First-principles data

Task: estimate the TPSS result for orthorhombic BaPbSn2O6 (No. 25) (-1.5% biaxial strain in the (010) plane) (remark: doubtful).
Answer: harmonic mean of the directional hole effective masses 1.294 m_e

Task: estimate the r2SCAN+rVV10 result for rhombohedral CaNiCl6 (No. 148) (remark: doubtful).
Answer: harmonic mean of the directional hole effective masses 5.486 m_e